Relaxed structures from a DFT study of these cases, among others:
- the reaction N(surface) + 3 HBr(g) → 3 Br(surface) + NH3(g) on initially bare β-Si3N4(10-10), after replacing 0.8 N per nm² by 3 Br each
- the reaction N(surface) + 3/2 Br2(g) → 3 Br(surface) + 1/2 N2(g) on initially bare β-Si3N4(10-10), after replacing 0.8 N per nm² by 3 Br each
- the reaction N(surface) + 3 HBr(g) → 3 Br(surface) + NH3(g) on initially bare β-Si3N4(10-10), after replacing 1.5 N per nm² by 3 Br each
- the reaction N(surface) + 3/2 Br2(g) → 3 Br(surface) + 1/2 N2(g) on initially bare β-Si3N4(10-10), after replacing 1.5 N per nm² by 3 Br each
- the removal of one surface atom as SiBr4(g) on initially bare β-Si3N4(10-10), after replacing 1.5 N per nm² by 3 Br each
- the reaction N(surface) + 3 HBr(g) → 3 Br(surface) + NH3(g) on initially bare β-Si3N4(10-10), after replacing 2.3 N per nm² by 3 Br each
- the reaction N(surface) + 3/2 Br2(g) → 3 Br(surface) + 1/2 N2(g) on initially bare β-Si3N4(10-10), after replacing 2.3 N per nm² by 3 Br each
- the removal of one surface atom as SiBr4(g) on initially bare β-Si3N4(10-10), after replacing 2.3 N per nm² by 3 Br each

They can include metastable forms and reference structures, such as a clean host or a free molecule. Learned potentials proposed many of the starting structures, and made any amorphous part.

The surface at one coverage (Br3H12N47Si36), relaxed in r2SCAN+rVV10 with the first 48 atoms held:
98
Lattice="11.5584 0 0 -1.5723 11.451 0 0 0 26" pbc="T T F"
H 10.957 0.417 2
H 8.768 2.325 2
H 6.58 4.234 2
H 4.391 6.142 2
H 2.203 8.051 2
H 0.014 9.96 2
H 4.838 0.961 3.159
H 2.649 2.869 3.159
H 0.461 4.778 3.159
H 9.831 6.686 3.159
H 7.642 8.595 3.159
H 5.454 10.504 3.159
Si 10.872 0.317 3.477
Si 8.683 2.225 3.477
Si 6.495 4.134 3.477
Si 4.306 6.042 3.477
Si 2.118 7.951 3.477
Si -0.071 9.859 3.477
N 5.232 0.477 3.955
N 9.247 0.663 3.975
N 3.044 2.386 3.955
N 7.058 2.571 3.975
N 0.855 4.294 3.955
N 4.87 4.48 3.975
N 10.225 6.203 3.955
N 2.681 6.388 3.975
N 8.037 8.111 3.955
N 0.493 8.297 3.975
N 5.848 10.02 3.955
N 9.863 10.205 3.975
N 0.355 1.511 4.179
N 9.725 3.42 4.179
N 7.536 5.328 4.179
N 5.348 7.237 4.179
N 3.159 9.145 4.179
N 0.971 11.054 4.179
Si 1.998 1.187 4.629
Si -0.191 3.095 4.629
Si 9.18 5.003 4.629
Si 6.991 6.912 4.629
Si 4.803 8.82 4.629
Si 2.614 10.729 4.629
Si 6.138 1.516 4.997
Si 3.95 3.425 4.997
Si 1.761 5.333 4.997
Si -0.427 7.242 4.997
Si 8.943 9.15 4.997
Si 6.754 11.059 4.997
N 7.271 0.624 5.946
N 5.066 2.492 5.925
N 2.88 4.423 5.922
N 10.038 8.216 5.932
N 7.887 10.148 5.94
N 0.709 6.339 5.952
N 2.035 1.189 6.321
N 9.364 5.154 6.342
N 4.922 9.004 6.346
N -0.029 3.176 6.397
N 2.664 10.845 6.377
N 6.964 6.837 6.46
Si 3.224 0.453 7.313
Si 1.142 2.259 7.307
Si 10.478 4.245 7.343
Si 3.874 10.003 7.344
Si 8.478 6.266 7.365
Si 6.036 8.163 7.372
Si 3.078 4.498 7.642
Si 7.224 0.672 7.719
Si 5.157 2.671 7.651
Si 0.733 6.284 7.724
Si 9.996 8.193 7.682
Si 7.922 10.144 7.711
Si 5.911 5.616 7.848
N 4.798 4.348 7.914
N 8.947 0.33 8.138
N 6.771 2.336 8.145
N 9.602 9.838 8.15
Si 10.039 1.556 8.233
N 2.501 2.939 8.228
N 9.441 3.098 8.217
N 2.415 5.997 8.166
N 5.053 7.003 8.235
N 0.143 7.929 8.154
N 2.861 8.773 8.198
Si 1.251 9.169 8.222
N 0.118 1.186 8.302
N 3.69 1.892 8.252
N 7.475 5.15 8.346
N 0.721 10.754 8.313
N -0.264 5.176 8.404
N 7.048 8.94 8.37
N 4.537 11.105 8.359
Si 7.853 3.51 8.801
Si 3.449 7.232 8.776
Si -0.932 11.035 8.811
Br 7.868 3.347 10.998
Br 3.351 7.257 10.977
Br -1.004 10.979 11.011

The surface at one coverage (Br3H12N47Si36), relaxed in r2SCAN+rVV10 with the first 48 atoms held:
98
Lattice="11.5584 0 0 -1.5723 11.451 0 0 0 26" pbc="T T F"
H 10.957 0.417 2
H 8.768 2.325 2
H 6.58 4.234 2
H 4.391 6.142 2
H 2.203 8.051 2
H 0.014 9.96 2
H 4.838 0.961 3.159
H 2.649 2.869 3.159
H 0.461 4.778 3.159
H 9.831 6.686 3.159
H 7.642 8.595 3.159
H 5.454 10.504 3.159
Si 10.872 0.317 3.477
Si 8.683 2.225 3.477
Si 6.495 4.134 3.477
Si 4.306 6.042 3.477
Si 2.118 7.951 3.477
Si -0.071 9.859 3.477
N 5.232 0.477 3.955
N 9.247 0.663 3.975
N 3.044 2.386 3.955
N 7.058 2.571 3.975
N 0.855 4.294 3.955
N 4.87 4.48 3.975
N 10.225 6.203 3.955
N 2.681 6.388 3.975
N 8.037 8.111 3.955
N 0.493 8.297 3.975
N 5.848 10.02 3.955
N 9.863 10.205 3.975
N 0.355 1.511 4.179
N 9.725 3.42 4.179
N 7.536 5.328 4.179
N 5.348 7.237 4.179
N 3.159 9.145 4.179
N 0.971 11.054 4.179
Si 1.998 1.187 4.629
Si -0.191 3.095 4.629
Si 9.18 5.003 4.629
Si 6.991 6.912 4.629
Si 4.803 8.82 4.629
Si 2.614 10.729 4.629
Si 6.138 1.516 4.997
Si 3.95 3.425 4.997
Si 1.761 5.333 4.997
Si -0.427 7.242 4.997
Si 8.943 9.15 4.997
Si 6.754 11.059 4.997
N 7.262 0.597 5.923
N 5.055 2.504 5.926
N 2.906 4.438 5.946
N 0.689 6.332 5.942
N 10.054 8.217 5.932
N 7.881 10.157 5.953
N 0.004 3.217 6.344
N 7.141 7.091 6.344
N 2.638 10.742 6.321
N 2.134 1.231 6.376
N 4.883 8.965 6.399
N 9.131 4.949 6.46
Si 3.313 0.368 7.31
Si 1.131 2.317 7.342
Si 6.085 8.073 7.344
Si 3.817 10.008 7.311
Si 10.572 4.208 7.371
Si 8.36 6.369 7.367
Si 7.323 0.797 7.643
Si 5.229 2.607 7.651
Si 2.969 4.385 7.718
Si 0.697 6.36 7.715
Si 10.041 8.155 7.68
Si 7.837 10.165 7.725
Si 8.058 3.744 7.846
N 6.94 2.479 7.914
N 4.681 4.16 8.148
N 2.396 6.044 8.138
N 5.868 0.002 8.236
N 8.898 0.341 8.166
N 4.668 1.038 8.244
N 0.044 1.151 8.197
N 9.549 3.078 8.227
N 5.084 6.897 8.221
Si 3.475 7.282 8.233
N 0.165 7.982 8.153
N 9.548 9.806 8.156
Si -0.921 11.062 8.223
N 7.387 5.228 8.349
N 2.886 8.854 8.305
N 0.723 10.748 8.312
N 2.126 3.131 8.356
N -0.361 5.316 8.374
N 6.887 9.017 8.406
Si 9.994 1.523 8.773
Si 5.708 5.38 8.804
Si 1.225 9.151 8.812
Br 10.035 1.427 10.974
Br 5.555 5.367 11.002
Br 1.182 9.069 11.012

The surface at one coverage (Br6H12N46Si36), relaxed in r2SCAN+rVV10 with the first 48 atoms held:
100
Lattice="11.5584 0 0 -1.5723 11.451 0 0 0 26" pbc="T T F"
H 10.957 0.417 2
H 8.768 2.325 2
H 6.58 4.234 2
H 4.391 6.142 2
H 2.203 8.051 2
H 0.014 9.96 2
H 4.838 0.961 3.159
H 2.649 2.869 3.159
H 0.461 4.778 3.159
H 9.831 6.686 3.159
H 7.642 8.595 3.159
H 5.454 10.504 3.159
Si 10.872 0.317 3.477
Si 8.683 2.225 3.477
Si 6.495 4.134 3.477
Si 4.306 6.042 3.477
Si 2.118 7.951 3.477
Si -0.071 9.859 3.477
N 5.232 0.477 3.955
N 9.247 0.663 3.975
N 3.044 2.386 3.955
N 7.058 2.571 3.975
N 0.855 4.294 3.955
N 4.87 4.48 3.975
N 10.225 6.203 3.955
N 2.681 6.388 3.975
N 8.037 8.111 3.955
N 0.493 8.297 3.975
N 5.848 10.02 3.955
N 9.863 10.205 3.975
N 0.355 1.511 4.179
N 9.725 3.42 4.179
N 7.536 5.328 4.179
N 5.348 7.237 4.179
N 3.159 9.145 4.179
N 0.971 11.054 4.179
Si 1.998 1.187 4.629
Si -0.191 3.095 4.629
Si 9.18 5.003 4.629
Si 6.991 6.912 4.629
Si 4.803 8.82 4.629
Si 2.614 10.729 4.629
Si 6.138 1.516 4.997
Si 3.95 3.425 4.997
Si 1.761 5.333 4.997
Si -0.427 7.242 4.997
Si 8.943 9.15 4.997
Si 6.754 11.059 4.997
N 7.274 0.613 5.915
N 5.08 2.525 5.915
N 0.708 6.338 5.915
N 10.073 8.251 5.915
N 2.858 4.391 5.971
N 7.851 10.116 5.971
N 2.085 1.289 6.371
N -0.074 3.174 6.371
N 9.246 5.055 6.375
N 7.078 7.014 6.371
N 4.92 8.899 6.371
N 2.68 10.78 6.375
Si 0.912 2.125 7.266
Si 5.905 7.851 7.266
Si 3.33 0.49 7.359
Si 10.519 4.3 7.358
Si 8.323 6.215 7.359
Si 3.953 10.025 7.358
Si 3.137 4.703 7.624
Si 8.13 10.428 7.624
Si 7.325 0.663 7.675
Si 5.133 2.574 7.674
Si 0.759 6.389 7.675
Si 10.126 8.3 7.674
N 6.846 2.325 8.045
N 0.28 8.05 8.046
N 9.037 0.468 8.066
Si 7.93 3.556 8.146
N 4.706 4.243 8.064
N 2.472 6.193 8.067
Si 1.364 9.281 8.146
N 9.699 9.968 8.064
N 4.141 1.487 8.34
N 9.533 3.163 8.293
N 7.323 5.09 8.293
N -0.169 5.245 8.339
N 9.135 7.212 8.34
N 2.968 8.888 8.293
N 0.758 10.815 8.293
N 4.825 10.969 8.339
N 0.074 1.173 8.434
N 5.067 6.899 8.434
Si 10.005 1.618 8.861
Si 5.725 5.347 8.859
Si 3.44 7.343 8.861
Si -0.84 11.072 8.859
Br 1.929 3.303 9.036
Br 6.922 9.028 9.036
Br 9.631 1.619 11.031
Br 5.78 4.966 11.027
Br 3.065 7.345 11.031
Br -0.784 10.692 11.027

The surface at one coverage (Br6H12N46Si36), relaxed in r2SCAN+rVV10 with the first 48 atoms held:
100
Lattice="11.5584 0 0 -1.5723 11.451 0 0 0 26" pbc="T T F"
H 10.957 0.417 2
H 8.768 2.325 2
H 6.58 4.234 2
H 4.391 6.142 2
H 2.203 8.051 2
H 0.014 9.96 2
H 4.838 0.961 3.159
H 2.649 2.869 3.159
H 0.461 4.778 3.159
H 9.831 6.686 3.159
H 7.642 8.595 3.159
H 5.454 10.504 3.159
Si 10.872 0.317 3.477
Si 8.683 2.225 3.477
Si 6.495 4.134 3.477
Si 4.306 6.042 3.477
Si 2.118 7.951 3.477
Si -0.071 9.859 3.477
N 5.232 0.477 3.955
N 9.247 0.663 3.975
N 3.044 2.386 3.955
N 7.058 2.571 3.975
N 0.855 4.294 3.955
N 4.87 4.48 3.975
N 10.225 6.203 3.955
N 2.681 6.388 3.975
N 8.037 8.111 3.955
N 0.493 8.297 3.975
N 5.848 10.02 3.955
N 9.863 10.205 3.975
N 0.355 1.511 4.179
N 9.725 3.42 4.179
N 7.536 5.328 4.179
N 5.348 7.237 4.179
N 3.159 9.145 4.179
N 0.971 11.054 4.179
Si 1.998 1.187 4.629
Si -0.191 3.095 4.629
Si 9.18 5.003 4.629
Si 6.991 6.912 4.629
Si 4.803 8.82 4.629
Si 2.614 10.729 4.629
Si 6.138 1.516 4.997
Si 3.95 3.425 4.997
Si 1.761 5.333 4.997
Si -0.427 7.242 4.997
Si 8.943 9.15 4.997
Si 6.754 11.059 4.997
N 5.063 2.502 5.947
N 9.989 8.159 5.903
N 7.22 0.545 5.965
N 2.827 4.359 5.996
N 0.792 6.471 6.001
N 7.976 10.241 5.974
N 2.027 1.162 6.304
N 7.004 6.909 6.345
N 4.874 8.808 6.342
N -0.034 3.288 6.356
N 9.282 5.111 6.366
N 2.595 10.667 6.357
Si 5.685 7.58 7.089
Si 0.839 2.034 7.223
Si 3.151 0.238 7.259
Si 10.353 4.134 7.292
Si 8.185 6.083 7.362
Si 3.678 9.702 7.364
Si 1.353 7.269 7.511
Si 8.654 10.927 7.459
Si 5.042 2.486 7.685
Si 9.929 8.164 7.658
Si 7.179 0.313 7.767
N 11.149 0.99 7.76
Si 2.751 4.3 7.782
N 2.744 8.335 7.895
N 9.282 2.981 8.045
Si 7.685 3.298 8.123
N 7.123 4.85 8.099
N 0.081 8.261 8.122
N 9.71 9.811 8.144
N 6.645 2.035 8.192
N 4.441 4.023 8.248
N 8.842 0.2 8.264
N 4.03 1.316 8.275
N 2.321 5.917 8.275
N 1.827 2.852 8.411
N 5.072 6.764 8.417
N 8.866 7.139 8.372
N 4.617 10.599 8.36
Si 9.841 1.503 8.72
N 0.615 11.282 8.656
Si 5.587 5.152 8.832
Si 3.405 7.116 8.881
Si -0.284 9.84 8.901
Br -0.471 5.063 9.148
Si 2.642 1.484 9.25
Br 10.191 1.723 10.87
Br 5.875 4.901 10.996
Br 3.295 7.521 11.021
Br -0.425 9.556 11.087
Br 2.768 1.762 11.39

The surface at one coverage (Br9H12N45Si36), relaxed in r2SCAN+rVV10 with the first 48 atoms held:
102
Lattice="11.5584 0 0 -1.5723 11.451 0 0 0 26" pbc="T T F"
H 10.957 0.417 2
H 8.768 2.325 2
H 6.58 4.234 2
H 4.391 6.142 2
H 2.203 8.051 2
H 0.014 9.96 2
H 4.838 0.961 3.159
H 2.649 2.869 3.159
H 0.461 4.778 3.159
H 9.831 6.686 3.159
H 7.642 8.595 3.159
H 5.454 10.504 3.159
Si 10.872 0.317 3.477
Si 8.683 2.225 3.477
Si 6.495 4.134 3.477
Si 4.306 6.042 3.477
Si 2.118 7.951 3.477
Si -0.071 9.859 3.477
N 5.232 0.477 3.955
N 9.247 0.663 3.975
N 3.044 2.386 3.955
N 7.058 2.571 3.975
N 0.855 4.294 3.955
N 4.87 4.48 3.975
N 10.225 6.203 3.955
N 2.681 6.388 3.975
N 8.037 8.111 3.955
N 0.493 8.297 3.975
N 5.848 10.02 3.955
N 9.863 10.205 3.975
N 0.355 1.511 4.179
N 9.725 3.42 4.179
N 7.536 5.328 4.179
N 5.348 7.237 4.179
N 3.159 9.145 4.179
N 0.971 11.054 4.179
Si 1.998 1.187 4.629
Si -0.191 3.095 4.629
Si 9.18 5.003 4.629
Si 6.991 6.912 4.629
Si 4.803 8.82 4.629
Si 2.614 10.729 4.629
Si 6.138 1.516 4.997
Si 3.95 3.425 4.997
Si 1.761 5.333 4.997
Si -0.427 7.242 4.997
Si 8.943 9.15 4.997
Si 6.754 11.059 4.997
N 5.065 2.491 5.929
N 10.02 8.192 5.889
N 7.214 0.543 5.978
N 2.818 4.346 5.99
N 0.755 6.431 5.987
N 7.973 10.252 5.973
N 2.05 1.167 6.293
N -0.044 3.291 6.358
N 9.25 5.048 6.355
N 7.055 6.964 6.36
N 4.976 8.939 6.376
N 2.633 10.708 6.352
Si 3.536 9.498 7.135
Si 0.851 2.044 7.194
Si 3.161 0.274 7.258
Si 10.305 4.099 7.313
Si 5.952 7.833 7.335
Si 8.182 6.034 7.368
Si 8.693 10.925 7.438
Si 1.262 7.16 7.508
Si 9.971 8.134 7.641
Si 7.39 0.697 7.676
N 11.162 0.979 7.654
Si 5.085 2.544 7.66
N 2.675 8.202 7.671
Si 2.748 4.273 7.776
N 0.102 8.26 8.124
N 9.736 9.802 8.127
N 4.058 1.355 8.23
N 6.692 2.166 8.166
N 9.285 2.988 8.172
N 4.435 4.018 8.23
N 4.951 6.702 8.168
N 8.892 0.256 8.282
N 7.142 4.892 8.282
N 2.254 5.855 8.284
N 9.076 6.979 8.325
N 1.831 2.827 8.408
Si 9.969 1.538 8.735
Si 3.39 7.057 8.728
N 0.664 11.275 8.657
Si 7.747 3.382 8.791
Si 5.533 5.224 8.781
Si -0.261 9.83 8.891
Br 4.354 10.672 8.963
Br 6.877 8.734 9.14
Si 2.682 1.501 9.243
Br -0.425 5.019 9.164
Br 10.821 1.41 10.756
Br 3.109 7.895 10.755
Br 7.801 3.033 10.975
Br 5.305 5.285 10.983
Br -0.408 9.539 11.077
Br 2.986 1.766 11.369

The surface at one coverage (Br12H12N44Si36), relaxed in r2SCAN+rVV10 with the first 48 atoms held:
104
Lattice="11.5584 0 0 -1.5723 11.451 0 0 0 26" pbc="T T F"
H 10.957 0.417 2
H 8.768 2.325 2
H 6.58 4.234 2
H 4.391 6.142 2
H 2.203 8.051 2
H 0.014 9.96 2
H 4.838 0.961 3.159
H 2.649 2.869 3.159
H 0.461 4.778 3.159
H 9.831 6.686 3.159
H 7.642 8.595 3.159
H 5.454 10.504 3.159
Si 10.872 0.317 3.477
Si 8.683 2.225 3.477
Si 6.495 4.134 3.477
Si 4.306 6.042 3.477
Si 2.118 7.951 3.477
Si -0.071 9.859 3.477
N 5.232 0.477 3.955
N 9.247 0.663 3.975
N 3.044 2.386 3.955
N 7.058 2.571 3.975
N 0.855 4.294 3.955
N 4.87 4.48 3.975
N 10.225 6.203 3.955
N 2.681 6.388 3.975
N 8.037 8.111 3.955
N 0.493 8.297 3.975
N 5.848 10.02 3.955
N 9.863 10.205 3.975
N 0.355 1.511 4.179
N 9.725 3.42 4.179
N 7.536 5.328 4.179
N 5.348 7.237 4.179
N 3.159 9.145 4.179
N 0.971 11.054 4.179
Si 1.998 1.187 4.629
Si -0.191 3.095 4.629
Si 9.18 5.003 4.629
Si 6.991 6.912 4.629
Si 4.803 8.82 4.629
Si 2.614 10.729 4.629
Si 6.138 1.516 4.997
Si 3.95 3.425 4.997
Si 1.761 5.333 4.997
Si -0.427 7.242 4.997
Si 8.943 9.15 4.997
Si 6.754 11.059 4.997
N 2.692 4.184 5.947
N 0.684 6.343 5.9
N 7.704 9.949 5.9
N 7.269 0.589 5.969
N 5.126 2.566 5.965
N 10.094 8.3 6.014
N 2.246 1.444 6.337
N 0.069 3.339 6.33
N 9.42 5.248 6.343
N 7.212 7.145 6.322
N 5.009 9.01 6.338
N 2.743 10.889 6.372
Si 1.698 3.022 6.899
Si 6.709 8.759 6.872
Si 8.05 5.946 7.208
Si 3.213 0.419 7.339
Si 10.55 4.308 7.269
Si 3.912 9.967 7.281
Si 0.94 6.605 7.564
Si 7.474 0.598 7.724
Si 5.355 2.523 7.66
Br 3.133 6.644 7.677
Si 10.322 8.604 7.71
N 0.41 8.173 8.043
N 6.921 2.154 8.143
N 7.254 4.837 8.057
N 9.569 3.16 8.155
N 9.074 0.369 8.287
N 0.193 1.268 8.304
N 4.077 1.584 8.345
Si 10.198 1.603 8.273
N 0.103 5.255 8.288
N 7.033 8.96 8.437
N 0.731 10.863 8.399
N 4.907 10.854 8.376
N 9.7 9.966 8.529
N 1.931 3.318 8.636
Si 7.915 3.473 8.673
N 3.029 9.4 8.678
Si 1.367 9.338 8.93
Si 7.971 10.193 8.912
Br 9.213 6.991 9.008
Si -0.835 11.309 8.954
Br 4.868 4.315 9.057
Si 3.301 2.683 9.401
Si 0.927 4.41 9.536
Si 4.281 9.984 9.74
Br 5.016 8.152 10.748
Br 2.144 5.741 10.8
Br 7.801 3.363 10.905
Br -0.38 3.494 11.025
Br 1.06 8.895 11.064
Br 7.684 10.48 11.106
Br 0.839 0.183 11.153
Br 3.901 11.382 11.373
Br 3.291 2.504 11.562

The surface at one coverage (Br12H12N44Si36), relaxed in r2SCAN+rVV10 with the first 48 atoms held:
104
Lattice="11.5584 0 0 -1.5723 11.451 0 0 0 26" pbc="T T F"
H 10.957 0.417 2
H 8.768 2.325 2
H 6.58 4.234 2
H 4.391 6.142 2
H 2.203 8.051 2
H 0.014 9.96 2
H 4.838 0.961 3.159
H 2.649 2.869 3.159
H 0.461 4.778 3.159
H 9.831 6.686 3.159
H 7.642 8.595 3.159
H 5.454 10.504 3.159
Si 10.872 0.317 3.477
Si 8.683 2.225 3.477
Si 6.495 4.134 3.477
Si 4.306 6.042 3.477
Si 2.118 7.951 3.477
Si -0.071 9.859 3.477
N 5.232 0.477 3.955
N 9.247 0.663 3.975
N 3.044 2.386 3.955
N 7.058 2.571 3.975
N 0.855 4.294 3.955
N 4.87 4.48 3.975
N 10.225 6.203 3.955
N 2.681 6.388 3.975
N 8.037 8.111 3.955
N 0.493 8.297 3.975
N 5.848 10.02 3.955
N 9.863 10.205 3.975
N 0.355 1.511 4.179
N 9.725 3.42 4.179
N 7.536 5.328 4.179
N 5.348 7.237 4.179
N 3.159 9.145 4.179
N 0.971 11.054 4.179
Si 1.998 1.187 4.629
Si -0.191 3.095 4.629
Si 9.18 5.003 4.629
Si 6.991 6.912 4.629
Si 4.803 8.82 4.629
Si 2.614 10.729 4.629
Si 6.138 1.516 4.997
Si 3.95 3.425 4.997
Si 1.761 5.333 4.997
Si -0.427 7.242 4.997
Si 8.943 9.15 4.997
Si 6.754 11.059 4.997
N 4.938 2.361 5.913
N 2.784 4.305 5.931
N 7.126 0.459 5.968
N 0.55 6.157 5.961
N 9.952 8.099 5.956
N 7.745 9.995 5.981
N 0.147 3.374 6.312
N 9.465 5.32 6.301
N 7.335 7.245 6.338
N 2.308 1.553 6.369
N 5.114 9.162 6.354
N 2.906 11.07 6.354
Si 3.952 1.221 6.834
Si 1.786 3.161 6.836
Si -0.483 4.924 6.764
Si 8.972 6.905 6.841
Si 6.749 8.795 6.864
Si 4.543 10.745 6.862
Br 6.55 4.402 7.593
N -0.512 4.834 8.42
N 4.186 1.547 8.501
N 2.059 3.618 8.524
N 9.149 6.994 8.568
N 6.721 8.704 8.615
N 4.582 10.787 8.612
Br 8.648 1.448 9.107
Br 3.764 7.611 9.117
Si 3.462 2.959 9.314
Si 5.213 9.298 9.323
Si 0.866 4.574 9.437
Si 10.373 6.066 9.441
Si 5.098 0.442 9.545
Si 7.77 7.593 9.517
Si 6.237 4.692 9.738
N 4.699 3.987 10.07
N 0.44 6.163 10.198
N 7.035 6.193 10.258
Br 0.385 0.706 10.411
Br 2.085 10.549 10.553
N 5.812 1.507 10.748
Si 7.443 2.102 10.834
N 7.303 3.805 10.805
N 3.064 2.363 10.911
N 9.739 5.431 10.948
N 0.673 3.821 11.001
Br 8.827 8.75 11.099
Si 8.094 5.251 11.338
Si 1.44 2.347 11.449
Si 4.683 2.753 11.36
Br 5.482 9.637 11.473
Si -0.17 5.258 11.56
Br 8.532 1.547 12.667
Br 4.978 3.254 13.443
Br 7.809 5.663 13.472
Br 1.306 2.02 13.614
Br 0.116 5.759 13.649

The surface at one coverage (Br18H12N42Si36), relaxed in r2SCAN+rVV10 with the first 48 atoms held:
108
Lattice="11.5584 0 0 -1.5723 11.451 0 0 0 26" pbc="T T F"
H 10.957 0.417 2
H 8.768 2.325 2
H 6.58 4.234 2
H 4.391 6.142 2
H 2.203 8.051 2
H 0.014 9.96 2
H 4.838 0.961 3.159
H 2.649 2.869 3.159
H 0.461 4.778 3.159
H 9.831 6.686 3.159
H 7.642 8.595 3.159
H 5.454 10.504 3.159
Si 10.872 0.317 3.477
Si 8.683 2.225 3.477
Si 6.495 4.134 3.477
Si 4.306 6.042 3.477
Si 2.118 7.951 3.477
Si -0.071 9.859 3.477
N 5.232 0.477 3.955
N 9.247 0.663 3.975
N 3.044 2.386 3.955
N 7.058 2.571 3.975
N 0.855 4.294 3.955
N 4.87 4.48 3.975
N 10.225 6.203 3.955
N 2.681 6.388 3.975
N 8.037 8.111 3.955
N 0.493 8.297 3.975
N 5.848 10.02 3.955
N 9.863 10.205 3.975
N 0.355 1.511 4.179
N 9.725 3.42 4.179
N 7.536 5.328 4.179
N 5.348 7.237 4.179
N 3.159 9.145 4.179
N 0.971 11.054 4.179
Si 1.998 1.187 4.629
Si -0.191 3.095 4.629
Si 9.18 5.003 4.629
Si 6.991 6.912 4.629
Si 4.803 8.82 4.629
Si 2.614 10.729 4.629
Si 6.138 1.516 4.997
Si 3.95 3.425 4.997
Si 1.761 5.333 4.997
Si -0.427 7.242 4.997
Si 8.943 9.15 4.997
Si 6.754 11.059 4.997
N 7.131 0.456 5.947
N 4.952 2.374 5.937
N 2.755 4.272 5.947
N 0.562 6.175 5.939
N 9.939 8.092 5.931
N 7.742 9.993 5.94
N 0.113 3.409 6.348
N 5.102 9.137 6.348
N 2.317 1.51 6.352
N 9.484 5.329 6.353
N 7.302 7.232 6.353
N 2.92 11.061 6.353
Si 3.962 1.205 6.838
Si 1.756 3.097 6.829
Si -0.428 4.999 6.823
Si 8.948 6.923 6.829
Si 6.745 8.823 6.824
Si 4.563 10.728 6.829
N 4.221 1.494 8.533
N 1.899 3.265 8.535
N -0.258 5.179 8.529
N 9.211 7.216 8.523
N 6.906 9.005 8.53
N 4.721 10.887 8.534
Br 0.774 8.122 8.742
Br 9.675 10.435 8.74
Br 4.645 4.687 9.146
Br 7.324 2.352 9.154
Si -0.828 6.671 9.202
Si 8.462 8.646 9.202
Si 5.687 0.881 9.282
Si 3.414 2.863 9.282
Si 0.562 3.939 9.43
Si 5.567 9.652 9.43
Br 10.674 2.332 9.789
Br 4.168 8.004 9.788
N 5.334 0.563 10.936
N 3.15 2.471 10.936
N 10.53 6.486 10.9
N 8.308 8.423 10.9
N 1.122 4.53 10.967
N 6.076 10.286 10.968
Br 0.808 10.836 11.157
Si 3.787 0.997 11.616
Si 0.308 5.828 11.819
Si 9.202 7.206 11.779
Si 7.474 9.657 11.82
Si 2.16 3.492 11.932
Si 4.907 11.174 11.933
Br 1.712 7.451 12.194
Br 8.89 11.27 12.194
Br 7.79 5.585 12.266
Br 0.894 2.148 13.14
Br 3.748 9.738 13.143
Br 7.507 1.184 13.212
Br 3.467 4.708 13.213
Br 10.105 8.241 13.513
Br 4.056 1.305 13.783
Br -0.431 5.079 13.755
Br 6.833 8.823 13.754
